DFT results

| formula | space group | case | functional | result | measured |
|---|---|---|---|---|---|
| rhombohedral RbIBrCl | R3m, no. 160 | - | GGA-PBEsol | relative permittivity εr (electronic contribution, averaged over directions) 3.690; n_avg (long-wavelength limit, mean over directions) 1.921; ne − no 0.561 | - |
| tetragonal Mo₂NbSb | P4₂/mmc, no. 131 | - | DFT-LDA | mean density of states in a window of roughly ±0.2 eV centred on EF 0.534 states/eV per atom | - |
| tetragonal Cs₂AuBr | P4/mmm, no. 123 | - | HSE | volume 41.9 A^3/atom | - |
| tetragonal IrAgSn₄ | P4/mmm, no. 123 | - | r²SCAN | ρ 9.178 g/cm³; average nearest-neighbour interatomic distance 2.798 Å; unit cell dimension a 4.583 Å; c 6.675 Å; average of the 8 shortest interatomic distances from the Ag site 2.893 Å | - |
| orthorhombic RuGa₂ | Fddd, no. 70 | +0.75% biaxial strain in the (001) plane | HSE | calculated electronic band gap 0.65 eV | unstrained RuGa2 (Fddd): optical gap = 0.85 eV (300 K, direct) |
| trigonal H₂As₂ZrO₆ | P-3m1, no. 164 | - | r²SCAN+D3(BJ) | volume 13.4 A^3/atom | - |
| orthorhombic Sc₃S | Cmcm, no. 63 | - | GGA-PBEsol | Debye temperature derived from elastic moduli 448.3 K | - |
| hexagonal CaZrSe₂ | P6₃/mmc, no. 194 | - | GGA-PBEsol | volume 21.9 A^3/atom | - |